DFT results

* AgLa3GeS7 (#173), +2% biaxial strain in the (0001) plane, other dimensions held: PBE reciprocal of the direction-averaged inverse hole effective mass 1.137 m0, strain energy 7.172 meV per atom, average in-plane stress (tensile positive) 2.449 GPa
* Cs2Pb2Cl3I3 (P-4m2): PBE reciprocal of the direction-averaged inverse hole effective mass 0.266 m0
* WMoTe4 (P-3m1), +1.5% biaxial strain in the (0001) plane, other dimensions held: rev-vdW-DF2 reciprocal of the direction-averaged inverse hole effective mass 1.401 m0, strain energy 5.285 meV per atom, average in-plane stress (tensile positive) 2.230 GPa
* HfAl6SrO12 (#5), +0.75% biaxial strain in the (001) plane: PBE reciprocal of the direction-averaged inverse hole effective mass 3.284 m0, strain energy 0.279 meV per atom, average in-plane stress (tensile positive) 0.780 GPa
* KLaSn2O6 (I-42m): PBEsol (remark: doubtful) reciprocal of the direction-averaged inverse hole effective mass 1.384 m0
* GeTiO4 (#113): PBEsol reciprocal of the direction-averaged inverse hole effective mass 1.616 m0
* Pb3ZrTi2O9 (Pmm2), +3% biaxial strain in the (100) plane: LDA reciprocal of the direction-averaged inverse hole effective mass 0.488 m0, strain energy 12.74 meV per atom, average in-plane stress (tensile positive) 5.152 GPa
* FePb2H6 (#225): LDA (VWN) (remark: doubtful) reciprocal of the direction-averaged inverse hole effective mass 4.137 m0
* Al3Si6N11 (#100): PBE+rVV10L reciprocal of the direction-averaged inverse hole effective mass 1.262 m0
* layered CoLiO2 (#166): PBEsol reciprocal of the direction-averaged inverse hole effective mass 4.128 m0
* BAlN2 (#115): PBEsol (remark: doubtful) reciprocal of the direction-averaged inverse hole effective mass 0.714 m0
* InBPSb (#160): PBEsol+D3(BJ) reciprocal of the direction-averaged inverse hole effective mass 0.176 m0